We ran r²SCAN on a hafnium substitutional on gallium in ordered Ga₀.₁₂₅Al₀.₈₇₅N [#8] (alloy with ordered site occupancies) and found that its shortest Hf–N separation, defect charge +1 is 2.02 Å, its Hf dopant offset from the lattice site at q = +1 is 0.06 Å, its shortest Hf–N separation, defect charge 0 is 2.03 Å and its Hf dopant offset from the lattice site at q = 0 is 0.21 Å.